Simulation summary

formula  symmetry  case  theory  remark  result
Ba3ZnO4  Pmc21  -  r2SCAN  -  bulk modulus B 65 GPa
Ba4Mn4CrO3(PO4)(P2O7)3  P1  -  r²SCAN+U  the magnetic order is undecided  largest atomic magnetic moment 4.20 μ_B; saturation magnetisation μ_0M_s 0.02 T; E(lowest non-FM order) − E(FM) -11 meV per magnetic atom
Y2RuIr3  R-3m  (02-21) facet  r2SCAN  -  E_surf 2.11 J/m^2
Sc4Zr2Cu8Be12Zn3  I4/mmm  (110) facet  LDA  -  E_surf 2.20 J/m^2
Be12BC7  R-3  (3-2-12) surface  r2SCAN  perhaps lowered by a distortion  E_surf 0.99 J/m^2
Ti2W  P-3m1  (0001) facet  r2SCAN  -  vacuum work function 3.42 eV
Ag2CdSiSe3S  Cm  -  r²SCAN+rVV10  -  bulk modulus B 55 GPa
CuSi2N3  Cc  -  r2SCAN  -  calculated density 4.62 g/cc; formation energy ΔE_cp relative to the most competing phases 175 meV/atom; cohesive energy (E_coh) 5.42 eV atom⁻¹
Sc3O4F  Cc  H_i center  the study of a defect (r²SCAN, against HSE06's band edges)  -  defect formation energy at mid-gap under the most favorable growth conditions 0.71 eV
ordered Cs0.125K0.875Si  Pa-3  -  the study of doping limits (r²SCAN, against HSE06's band edges)  -  p-type doping limit above the VBM 1.04 eV; n-type doping limit below the conduction band minimum 0.54 eV; lower of the n-type and p-type doping limits 0.54 eV
BaSnO  P4/nmm  (111) facet  r²SCAN+rVV10  -  E_surf 0.28 J/m^2
BiBAsO3(BO3)  P213  -  r2SCAN  -  formation energy from the elements -1.87 eV atom⁻¹